Computed values

| Crystal | Space group | Case | Functional | Result |
|---|---|---|---|---|
| Ba$_2$SrCaTe$_4$ | P2/m | - | DFT-HSE06 | lattice parameter a 8.316 Å; cell length b 4.802 Å; cell length c 8.325 Å; conventional unit cell angle β 109.4 deg |
| CaGeO$_3$ perovskite | Pnma | Cr$_{\mathrm{Ge}}$ defect, site fraction 1/8 | DFT-HSE06 | lattice parameter a 5.288 Å; cell length b 7.437 Å; cell length c 5.255 Å; average nearest-neighbor distance at the 6-coordinate dopant site 1.907 Å; per-atom volume change ΔV/V$_0$ 0.082 % |
| Ni$_5$AsTe$_2$ | Fmmm | - | r²SCAN+D3(BJ) | lattice parameter a 5.250 Å; cell length b 5.256 Å; cell length c 18.46 Å; mass density 8.132 g/cm3; average nearest-neighbor distance ⟨d$_{NN}$⟩ 2.462 Å |
| KNaCd2Sb2 | P-3m1 | - | DFT-r2SCAN | lattice parameter a 4.831 Å; cell length c 8.983 Å |
| Ca$_3$W$_2$N$_6$ | - | slab model of the (101) surface, ~8 Å thick, indexed on the ordered crystal's axes | DFT-PBEsol | lattice parameter a 3.873 Å; cell length b 19.90 Å; average nearest-neighbor distance ⟨d$_{NN}$⟩ 2.007 Å; separation of the outermost nuclei along the surface normal 7.543 Å |
| Sc$_4$BiSe$_3$ | Pmmm | - | DFT-r2SCAN | lattice parameter a 3.946 Å; cell length b 5.636 Å; cell length c 7.951 Å |
| Sn12GaGe17C6 | Cm | - | DFT-r2SCAN | lattice parameter a 13.24 Å; cell length b 11.71 Å; cell length c 11.37 Å |
| Ni$_3$Cu$_2$Ga | P$\bar{3}$m1 | Pt$_{\mathrm{Cu}}$ defect, site fraction 1/12 | DFT-PBEsol | lattice parameter a 3.984 Å; cell length c 4.898 Å; average nearest-neighbor distance at the 14-coordinate dopant site 2.632 Å; per-atom volume change ΔV/V$_0$ 1.217 % |